Compound	Space group	Case	Theory	Result	lab value
Cr2Al	P-3m1	spins 120° spiral	WC	highest spin magnetic moment among all atomic sites 0.000 μ_B	Cr2Al (β, I4/mmm): ordered moment 0.92 μB (for Cr, low-temperature limit)
MoRe₃S₄Te₄	R3m	-	MACE-MPA-0 (machine-learned potential)	elastic constant C44 43.58 GPa; Poisson's ratio (Voigt–Reuss–Hill average) 0.297; speed of sound (longitudinal, polycrystalline) 4.257 km/s; isotropic aggregate VS 2.288 km/s; ΘD (elastic) 271.2 K	-